When the (113) surface of orthorhombic As$_{8}$BeCd$_{2}$Zn in C222 is calculated with r2SCAN+rVV10 (remark: may be polar), the surface energy is 0.72 J/m².
When the (100) surface of tetragonal GeOSc in P4/nmm is calculated with DFT-PBEsol, the surface energy is 1.10 J/m².
We ran DFT-r2SCAN on the (110) surface of orthorhombic AsCuMn in Pnma and found that its surface energy is 0.87 J/m².
When the (11-26) surface of rhombohedral O$_{6}$SiTa$_{3}$ in R-3m is calculated with DFT-r2SCAN, the surface energy is 1.58 J/m².